DFT results

r2SCAN+D3(BJ)-ATM run on BiVY2O8 (I-4m2, no. 119) (remark: doubtful: it includes the strain energy of another functional's geometry) finished: formation energy per atom = -2.67 eV per atom
r2SCAN+D3(BJ) run on ScNbGa (P4/nmm) finished: formation energy per atom = -0.51 eV per atom
GGA-PBEsol run on Ba4AsSe2Br (P2/m, no. 10) finished: formation energy per atom = -1.85 eV per atom
r2SCAN+rVV10 run on Co2NiFeZr8 (P422, no. 89) (remark: doubtful: it includes the strain energy of another functional's geometry) finished: formation energy per atom = -0.16 eV per atom
LDA run on Na2AsPS4 (P1, no. 1) finished: formation energy per atom = -0.69 eV per atom
SevenNet-0+D3(BJ) (machine-learned potential) run on CaC4S4 (I41/amd) finished: formation energy per atom = -0.01 eV per atom
LDA run on Ge2NiF6 (P-3, no. 147) finished: formation energy per atom = -2.01 eV per atom
RPA@r2SCAN run on MgCaSe2 (R-3m, no. 166) finished: formation energy per atom = -1.89 eV per atom